{"compound": "(101) surface of α-cristobalite SiO2 with 4.9 Q³ silanols/nm²", "system": "band of the Si-O stretch of OH bonded to Hf and Si (mixed with the motion of the slab's own bonds; one mode per cell) at the reacting site after the step O-H* + HfBr4 → O-HfBr3* + HBr, 1.6 nm² cell", "method": "rev-vdW-DF2", "remark": "the product may have lower forms", "average interatomic distance in the bonds that stretch [Å]": 1.689}